Simulation summary

α-cristobalite-type SiO2(101) with a surface fluorine concentration of 4.9 × 10¹⁸ atoms m⁻², N atom (bonded to H and 2 C, and to Si of the surface) of intact adsorbed HNMe2, at a coverage of 0.61/nm²
functional: PBEsol ΔSCF on r²SCAN+rVV10 geometries
remark: its lab check passed, but had no case like this
N 1s core ionization energy (relative to the vacuum level of the surface with no adsorbate, calibrated using one experimental peak): 407.04 eV

amorphous Si3N4 (NH2: 4.3 nm⁻², NH: 4.3 nm⁻²), N atom (bonded to 2 C and Mo; 3.1 Å above the adsorbate-free surface's top heavy atom; one of 2 alike) of intact adsorbed Mo(NMe2)4, at a coverage of 0.86/nm²
functional: HSE06 ΔSCF on r²SCAN+rVV10 geometries
remark: its lab check passed, but had no case like this; one small patch, and a learned potential made the glass; the surface is metastable, as it has a lower form; partly dissociated, with a bond stretched by over 18%; a bond of the surface opens
N 1s core ionization energy (relative to the vacuum level of the surface with no adsorbate, calibrated using one experimental peak): 403.00 eV
N 1s core-level shift with respect to the substrate line: 1.92 eV

non-crystalline HfO2 confined between the (001) faces of two TiN electrodes, N atom (bonded to 5 Ti at 2.12 to 2.23 Å and 1 Hf at 2.16 Å; 2.9 Å from the defect's centre; in the electrode's outer plane) at an N vacancy (in the electrode's outer plane) in a stack
functional: PBEsol ΔSCF on r²SCAN geometries
remark: atoms' shifts narrowly missed their lab check; one small model of the interface; the stack has a lower, rebuilt form
N 1s core-electron binding energy (CEBE) from the Fermi level, with one-line calibration to experiment: 397.65 eV
N 1s core-level shift relative to the mean binding energy inside the defect-free electrode: 0.29 eV
initial-state term of the N 1s XPS chemical shift, measured from the mean peak position within the electrode of the model without the defect: 0.17 eV
final-state (FS) part of the nitrogen 1s photoemission shift from the average line inside the electrode before the defect is introduced: 0.12 eV

clean Si-Co-Si trilayer-terminated CoSi2(111), N atom (bonded to 2 H and N, and to Si of the surface) of intact adsorbed N2H4, at a coverage of 0.91/nm²
functional: RPBE ΔSCF on r²SCAN+rVV10 geometries
remark: its lab check passed, but had no case like this
N 1s core-level binding energy (CLBE, Fermi-level reference, aligned to one measured peak): 401.44 eV

bare a-InGaZnO4, N atom (bonded to 2 C and In, and to In of the surface) of intact adsorbed In(NMe2)3, at a coverage of 0.86/nm²
functional: PBEsol ΔSCF on r²SCAN+rVV10 geometries
remark: its lab check passed, but had no case like this; one small patch, and a learned potential made the glass
N 1s core ionization energy (relative to the vacuum level of the surface with no adsorbate, calibrated using one experimental peak): 404.24 eV

bare TiN (100) substrate, N atom (in N2; bonded to N, and to Ti of the surface) of reacted N2O (split into N2 (on Ti) and O (on Ti)), at a coverage of 0.86/nm²
functional: RPBE ΔSCF on r²SCAN+rVV10 geometries
remark: its lab check passed, but had no case like this; other products may be lower
N 1s core-level binding energy (CLBE, Fermi-level reference, aligned to one measured peak): 400.14 eV
N 1s core-level shift with respect to the substrate line: 2.92 eV

bare Ru(0001), N atom (bonded to 2 C and Sn; one of 2 alike) of intact adsorbed Sn(NMe2)4, coverage 0.99 per nm²
functional: RPBE ΔSCF on r²SCAN+rVV10 geometries
remark: its lab check passed, but had no case like this; partly dissociated, with a bond stretched by over 18%; at best metastable, as a reacted form is lower
N 1s core-level binding energy (CLBE, Fermi-level reference, aligned to one measured peak): 397.29 eV

adsorbate-free Mo (110) facet, N atom (bonded to 2 H and N, and to Mo of the surface; one of 2 alike) of intact adsorbed N2H4, at a coverage of 0.89/nm²
functional: r²SCAN ΔSCF on r²SCAN+rVV10 geometries
N 1s core-level binding energy (CLBE, Fermi-level reference, aligned to one measured peak): 401.17 eV

clean α-Al2O3(0001), N atom (in C2H6N; bonded to 2 C, and to Al of the surface) of reacted SiMe2(NMe2)2 (split into C4H12NSi (on Al and O) and C2H6N (on Al)), at a coverage of 0.73/nm²
functional: PBEsol ΔSCF on r²SCAN+rVV10 geometries
remark: its lab check passed, but had no case like this; other products may be lower
N 1s core ionization energy (relative to the vacuum level of the surface with no adsorbate, calibrated using one experimental peak): 402.21 eV

amorphous HfO2 between TaN(001) electrodes, N atom (bonded to 5 Ta at 2.13 to 2.34 Å and 1 Hf at 2.63 Å; in the electrode's outer plane) in a stack
functional: PBEsol ΔSCF on r²SCAN geometries
remark: atoms' shifts narrowly missed their lab check; one small model of the interface
N 1s core-electron binding energy (CEBE) from the Fermi level, with one-line calibration to experiment: 398.11 eV
shift in N 1s binding energy from its average over the electrode's interior nitrogen atoms: -0.05 eV
initial-state ΔBE(N 1s) vs. mean line in the electrode interior: -0.09 eV
N 1s ΔBE (screening contribution, vs. electrode-interior average): 0.04 eV

a-Al2O3-coated a-InGaZn4O7, added N atom (bonded to 1 Zn at 1.93 Å, 1 Ga at 1.94 Å and 2 Al at 1.95 to 2.03 Å; 1.2 Å into the amorphous Al2O3 from the interface) at an O vacancy with 2 N in place of 2 O beside it (charge 0; 1.3 Å into the amorphous Al2O3 from the interface) in a stack
functional: PBEsol ΔSCF on HSE06 geometries
remark: atoms' shifts narrowly missed their lab check; one small model of the interface; includes a wider rearrangement of the stack; atoms move off their sites
E_CL(N 1s) − E_VBM(a-InGaZn4O7) on a binding-energy scale calibrated to one measured line: 395.26 eV

bare RuAl (110) substrate, N atom (in C8H24N4Ta; bonded to 2 C and Ta, and to Ru of the surface; one of 2 alike) of reacted Ta(NMe2)5 (split into C8H24N4Ta (on Al and Ru), C2H5N (on Al and Ru) and H (on Ru)), at a coverage of 1.00/nm²
functional: r²SCAN ΔSCF on r²SCAN+rVV10 geometries
remark: its lab check passed, but had no case like this; other products may be lower
N 1s core-level binding energy (CLBE, Fermi-level reference, aligned to one measured peak): 398.50 eV

0.25 ML O(fcc)/Ir(111)-(2×2), N atom (bonded to 2 C and Zr, and to Ir of the surface; one of 2 alike) of intact adsorbed Zr(NMe2)4, at a coverage of 0.98/nm²
functional: r²SCAN ΔSCF on r²SCAN+rVV10 geometries
remark: its lab check passed, but had no case like this
N 1s core-level binding energy (CLBE, Fermi-level reference, aligned to one measured peak): 397.70 eV

clean c-TaN(100) with a distorted structure
functional: r²SCAN ΔSCF on r²SCAN+rVV10 geometries
remark: its lab check passed, but had no case like this; the thin slab distorts; the surface is metastable, as it has a lower form
N 1s XPS peak position in the bulk (interior line, binding energy from the Fermi level, calibrated to one measured peak): 398.42 eV

gaseous 1,3-diisopropyltriazene (Htriaz), N atom (bonded to 2 N), isolated gas-phase molecule
functional: HSE06 ΔSCF on r²SCAN+rVV10 geometries
N 1s binding energy (referenced to the vacuum level, calibrated to one measured line): 406.57 eV
N 1s BE shift from N with 3 bonded H neighbors in NH3 vapor: 1.05 eV

bare (100)-oriented silicon surface with asymmetric dimers in a primitive (2×2) pattern, N atom (in C4H10N; bonded to 2 C, and to Si of the surface) of reacted SiH3(NEt2) (split into SiH3 (on Si) and C4H10N (on Si)), at a coverage of 0.85/nm²
functional: HSE06 ΔSCF on r²SCAN+rVV10 geometries
remark: its lab check passed, but had no case like this; other products may be lower
N 1s core ionization energy (relative to the vacuum level of the surface with no adsorbate, calibrated using one experimental peak): 402.94 eV

surface-hydroxylated m-HfO2(-111) (2.3 OH_t and 2.3 OH_br per nm²), N atom (bonded to 2 C and Si, and to Hf of the surface) of intact adsorbed SiH(NMe2)3, at a coverage of 0.76/nm²
functional: HSE06 ΔSCF on r²SCAN+rVV10 geometries
remark: its lab check passed, but had no case like this
N 1s core ionization energy (relative to the vacuum level of the surface with no adsorbate, calibrated using one experimental peak): 404.17 eV

gaseous tris(dimethylamido)(isopropyl)tin (Sn(iPr)(NMe2)3), N atom (bonded to 2 C and Sn; one of 3 alike), isolated gas-phase molecule
functional: r²SCAN ΔSCF on r²SCAN+rVV10 geometries
N 1s binding energy (referenced to the vacuum level, calibrated to one measured line): 403.15 eV
N 1s BE shift from N with 3 bonded H neighbors in NH3 vapor: -2.37 eV
initial-state contribution to the N 1s core-level shift relative to N bonded to 3 H in gas-phase NH3: -0.07 eV
screening term in ΔE_B(N 1s) relative to N bound to 3 H in NH3(g): -2.30 eV

nitrided SiO2/Si(110), N atom (bonded to 3 Si at 1.73 to 1.74 Å; 2.7 Å into the amorphous SiO2 from the interface) in a stack
functional: PBEsol ΔSCF on HSE06 geometries
remark: atoms' shifts narrowly missed their lab check; one small model of the interface
XPS binding energy of N 1s from the silicon valence-band edge, calibrated to a single measured peak: 398.13 eV

bare GaN (10-10) substrate, surface N atom (bonded to H and 3 Ga; level with the adsorbate-free surface's top heavy atom) beside reacted MeOH (split into CH3O (on Ga) and H (on N)), at a coverage of 1.01/nm²
functional: r²SCAN ΔSCF on r²SCAN+rVV10 geometries
remark: its lab check passed, but had no case like this; other products may be lower
N 1s core ionization energy (relative to the vacuum level of the surface with no adsorbate, calibrated using one experimental peak): 402.56 eV
N 1s core-level shift with respect to the substrate line: 0.77 eV
N 1s BE shift from the substrate line (initial-state part only): 0.01 eV
final-state contribution to the N 1s core-level shift relative to the substrate peak: 0.76 eV

gaseous (3-aminopropyl)triethoxysilane (APTES), N atom (bonded to 2 H and C), isolated gas-phase molecule
functional: r²SCAN ΔSCF on r²SCAN+rVV10 geometries
N 1s binding energy (referenced to the vacuum level, calibrated to one measured line): 404.56 eV
N 1s BE shift from N with 3 bonded H neighbors in NH3 vapor: -0.96 eV
initial-state contribution to the N 1s core-level shift relative to N bonded to 3 H in gas-phase NH3: -0.05 eV
screening term in ΔE_B(N 1s) relative to N bound to 3 H in NH3(g): -0.91 eV

monoclinic ZrO2(010) between TiN(001) electrodes, N atom (bonded to 6 Ti at 2.09 to 2.15 Å; 4.2 Å into the electrode from the electrode's outer plane) in a stack
functional: PBEsol ΔSCF on r²SCAN geometries
remark: atoms' shifts narrowly missed their lab check; one small model of the interface; the stack has a lower, rebuilt form; the stack's own moments are left out
N 1s core-electron binding energy (CEBE) from the Fermi level, with one-line calibration to experiment: 397.24 eV
shift in N 1s binding energy from its average over the electrode's interior nitrogen atoms: -0.02 eV
initial-state ΔBE(N 1s) vs. mean line in the electrode interior: -0.02 eV
N 1s ΔBE (screening contribution, vs. electrode-interior average): 0.00 eV

AlN(0001) with its top Al layer fully capped by NH2 and NH3 in a 3:1 ratio, surface N atom (bonded to 3 H and Al; donating an H bond to Cl, donating 2 H bonds to N; 0.1 Å below the adsorbate-free surface's top heavy atom) beside reacted HCl (split into Cl (with no bond to the surface) and H (on N)), at a coverage of 1.00/nm²
functional: r²SCAN ΔSCF on r²SCAN+rVV10 geometries
remark: its lab check passed, but had no case like this; the slab has an unscreened polarization field; the slab's own field lowers the top's lines by roughly 0.55 eV against the substrate's; other products may be lower
N 1s core ionization energy (relative to the vacuum level of the surface with no adsorbate, calibrated using one experimental peak): 402.96 eV
N 1s core-level shift with respect to the substrate line: 2.26 eV
N 1s BE shift from the substrate line (initial-state part only): 1.17 eV

amorphous HfO2 and amorphous SiO2 between TiN(001) electrodes with 1.7 more O per nm², N atom (bonded to 5 Ti at 2.08 to 2.14 Å; in the electrode's outer plane against the amorphous SiO2) in a stack
functional: r²SCAN ΔSCF
remark: atoms' shifts narrowly missed their lab check; one small model of the interface
N 1s core-electron binding energy (CEBE) from the Fermi level, with one-line calibration to experiment: 396.56 eV
shift in N 1s binding energy from its average over the electrode's interior nitrogen atoms: -0.61 eV